First-principles data

According to r2SCAN, the 237Np Mössbauer spectrum of CsLiNpBr6 [P-31c] has a Np Mössbauer isomer shift with respect to NpAl2 of -2 mm/s. According to r2SCAN+rVV10, 237Np Mössbauer spectroscopy of NpBr4F [I4/m] has a Np Mössbauer isomer shift with respect to NpAl2 of -19 mm/s. According to r2SCAN, 237Np Mössbauer spectroscopy of NaPb2NpBr8 [P2/m] has a Np Mössbauer isomer shift with respect to NpAl2 of 29 mm/s. According to r2SCAN, 237Np Mössbauer spectroscopy of K2NpMoO6 [I4/mmm] has a Np Mössbauer isomer shift with respect to NpAl2 of -54 mm/s.